DFT results

formula  symmetry  theory  remark  bulk modulus K [GPa]
tetragonal AgCuSb  No. 129  PET-OMat-S (machine-learned potential)  -  83
CsRbCa2H6  Fm-3m  HSEsol  -  26
orthorhombic Au3SbBi2  No. 63  DFT (PBEsol)  -  94
hexagonal ScCuIn  No. 194  PET-OMat-S (machine-learned potential)  -  80
orthorhombic Zr4C3O  No. 65  DFT (PBEsol)  -  233
triclinic Ba7SrGe4As8  No. 1  PET-OMAD-S (machine-learned potential)  -  36
orthorhombic CsY2Br7  No. 65  DFT (PBEsol)  -  28
CrPd3Cu3  P63/m  DFT (PBEsol)  not the ground state  172